Simulation summary

Compound & Space group & System & Theory & Remark & Result \\
\hline
germanium-doped Hf$_{0.5}$Zr$_{0.5}$O$_2$ in the polar Pca2_1 phase, Ge on 6.25% of cation sites & - & (111) film, -2% biaxial strain, Hf$_{15}$Zr$_{15}$Ge$_2$O$_{64}$ SQS cell, homogeneous polarization switching via the tetragonal phase & DFT-PBEsol & not checked against measurements; the tetragonal structure is distorted & polarization switching barrier 19.4 meV per formula unit; energy offset of the reversed-polarization state from the starting state, without dopant migration -2.2 meV per formula unit; c-axis spontaneous polarization, half the polarization change on switching 49.2 μC/cm² \\
gaseous POBr3⁻ & - & doublet, anion of: tribromooxophosphorus & ωB97X-D3(BJ) & - & P–O interatomic distance 1.466 angstrom; shortest P–Br bond length (central atom to ligand) 2.345 angstrom; longest P–Br distance from the central atom to a ligand 2.431 angstrom; min ∠Br-P-Br 106 deg; θ$_{max}$(Br–P–Br) 119 deg; Br–P–O valence angle 109 deg \\
Ru & P63/mmc & free-standing 1.71 nm thick (0001) film, 8 atomic layers, with 7.9 H atoms/nm² adsorbed in an ordered layer on the top face & RPBE on rescaled r²SCAN geometries & - & DOS(E$_F$) normalised by the number of atoms in the conductor 0.981 states/(eV atom) \\
complexation reaction [In(H$_2$O)$_6$]³⁺ + C$_5$H$_7$NO$_4$²⁻ = [In(C$_5$H$_7$NO$_4$)(H$_2$O)$_3$]⁺ + 3 H$_2$O in water & - & ligand, in any protonation state: L-glutamate & ωB97M-V/SMD//B3LYP-D4 with 12 explicit outer waters plus a DLPNO-CCSD(T) correction found without them & the same calculation in ωB97M-V/SMD missed its lab check; the method's mean absolute error on like measurements is 2.3 log units & log10 of the association constant at 25 °C 16.4 \\
gas-phase dissociative attachment (e + Mg(NCO)$_2$ → NCO + Mg(NCO)⁻) & - & - & CCSD(T)//ωB97X-D3(BJ) & not checked against measurements & E$_{th}$ (thermochemical, 0 K) 3.13 eV \\
the gas-phase reaction GaH2(NiPr2) → GaH2(NHiPr) + propene & - & - & transition-state theory on ωB97M-V//PBE0-D3(BJ) & not checked against measurements & log10 k$_{uni}$ (s⁻¹) in the high-pressure limit at 200 °C -18.6; log10 k$_{uni}$ (s⁻¹) in the high-pressure limit at 300 °C -12.9; log10 k$_{uni}$ (s⁻¹) in the high-pressure limit at 400 °C -9.0 \\
monoclinic hafnium oxide & - & Si–W complex (Si$_{\mathrm{Hf}}$–W$_{\mathrm{Hf}}$), charge state +2, C1 symmetry & PBEsol at r²SCAN's lattice & - & average distance between the defect Si atom and 3 neighboring O atoms 1.675 angstrom \\
amorphous InGaZnO4 of low density (5.53 g/cm³) & - & O atom (bonded to 2 In and 1 Ga; 3.79 Å from the defect) at an O vacancy holding one H (charge -1; as H on metal; the missing O was bonded to 4 In; nearest metals In at 1.9 Å, In at 2.0 Å, In at 2.5 Å, In at 2.7 Å and Ga at 3.6 Å) & DFT-r2SCAN & such values missed their lab check; a learned potential made the glass; metals trap two of the electrons, and in HSE06 such forms are almost never as stable as charge +1; includes a lasting rearrangement of the glass & ¹⁷O NMR quadrupolar coupling parameter C_Q 6.74 MHz; quadrupolar asymmetry 0.28 \\